Ga3Al4P3Sb4 [Cm], neutral Sb vacancy (site 1 of 4), 42-atom cell | PBEsol | computed occupied-unoccupied gap: 0.000 eV
trigonal PdPt2Te6 [P-31m], (11-20) slab, 10.5 Å slab | PBEsol (remark: doubtful: the cell, or its vacuum, may be too small for this result) | workfunction: 4.87 eV
tetragonal PtIr2Fe [I-4m2], (100) slab, 3.8 Å slab | PBEsol+DMFT | max. long-lived d moment (PM state): 2.819 μB | largest instantaneous d-shell magnetic moment: 2.970 μB
orthorhombic NbCaO3, (001) slab, 5.5 Å slab | HSE06 | computed energy gap: 0.00 eV
monoclinic Sn2BaCs2Te4 [C2/m], neutral Sn vacancy, simulation box of 27 atoms | AM05 | computed largest gap near E_F: 1.030 eV | computed occupied-unoccupied gap: 0.000 eV
monoclinic Al2Sr3Ge4 [C2/m], (110) slab, 11.8 Å slab | r2SCAN+D3(BJ) | γ_surf: 0.95 J m⁻²
BiSnInMg, thin (110)-oriented layer, thickness t ≈ 7 Å (ordered-cell indices), Pb substitution at the outermost In sites | HSE06 | workfunction: 3.97 eV
monoclinic Al2NbTaF10 [C2/m] | PBEsol (remark: doubtful: it relaxed to a cell whose proportions differ from the given one's by over 8%) | computed energy gap: 0.00 eV
Sc3Pt2Au [P4/mmm], neutral Sc vacancy (8-fold site), 24-atom cell | r2SCAN | average outward displacement of the defect's nearest neighbors: 0.083 Å | maximum displacement of a host atom from its unrelaxed position: 0.214 Å
orthorhombic V3Ta3N10 [Amm2] | r2SCAN | mean bond length at the V site for 6-fold coordination: 2.009 Å
rhombohedral PtCsF6 [R-3m], (11-20) slab, 8.0 Å slab | HSE06 | average DOS within approximately ±0.2 eV of the Fermi level: 0.573 states/eV per atom
monoclinic AgMo5 [C2/m], (110) slab, 7.7 Å slab | BEEF-vdW (remark: doubtful: it includes the strain energy of another functional's geometry) | γ_surf: 2.56 J m⁻²